First-principles data

Crystal  Method  Remark  Result
ScAl$_{3}$ (111) (Pm-3m)/Cu$_{2}$CdSnS$_{4}$ (103) (I-42m), lattice match 3  r2SCAN+rVV10 with HSE06 band edges  this method failed a lab check: a barrier's change between two metals on one substrate  electron barrier 0.507 eV; hole barrier 0.563 eV
CoSi contact on ZnS (001)  r2SCAN with HSE06 band edges  this method failed a lab check: a barrier's change between two contacts on one III–V crystal; this method failed a lab check: a barrier's change between two nitrides or other such compounds on Si or Ge  electron barrier 1.51 eV; hole barrier 1.85 eV
ZrN (100) (Fm-3m)/Rb$_{2}$PtS$_{2}$ (001) (Immm)  r2SCAN+rVV10 with HSE06 band edges  this method failed a lab check: a barrier's change between two metals on one substrate  electron barrier 0.401 eV; hole barrier 2.01 eV
Mo (110)/ZnGa$_{2}$O$_{4}$ (001)  r2SCAN+rVV10 with HSE06 band edges  -  electron barrier 0.572 eV